Q: What does r2SCAN meta-GGA give for Tm2S3 (Pnma)?
A: The bulk modulus divided by modulus of rigidity is 1.84, the speed of longitudinal sound waves is 4.69 km s⁻¹, the transverse elastic wave velocity v_t is 2.63 km s⁻¹, the mean acoustic wave velocity is 2.93 km s⁻¹, the Debye temperature (Θ_D) is 318 K and the minimum lattice thermal conductivity is 0.74 W/m-K.

Task: estimate the r2SCAN meta-GGA result for InCuRh2 (Fm-3m, cubic) (remark: metallic, and in good metals electrons carry most of the heat).
Answer: bulk modulus divided by modulus of rigidity 3.16, speed of longitudinal sound waves 4.94 km s⁻¹, transverse elastic wave velocity v_t 2.33 km s⁻¹, mean acoustic wave velocity 2.62 km s⁻¹, Debye temperature (Θ_D) 319 K and minimum lattice thermal conductivity 0.89 W/m-K

Task: estimate the r2SCAN meta-GGA result for TiMo8 (C2/m) (remark: metallic, and in good metals electrons carry most of the heat).
Answer: bulk modulus divided by modulus of rigidity 2.29, speed of longitudinal sound waves 6.46 km s⁻¹, transverse elastic wave velocity v_t 3.39 km s⁻¹, mean acoustic wave velocity 3.79 km s⁻¹, Debye temperature (Θ_D) 452 K and minimum lattice thermal conductivity 1.2 W/m-K

Q: What does r2SCAN meta-GGA give for Zn4Pd2Mg3 (C2/m, monoclinic) (remark: metallic, and in good metals electrons carry most of the heat)?
A: The bulk modulus divided by modulus of rigidity is 2.04, the speed of longitudinal sound waves is 4.62 km s⁻¹, the transverse elastic wave velocity v_t is 2.52 km s⁻¹, the mean acoustic wave velocity is 2.81 km s⁻¹, the Debye temperature (Θ_D) is 331 K and the minimum lattice thermal conductivity is 0.84 W/m-K.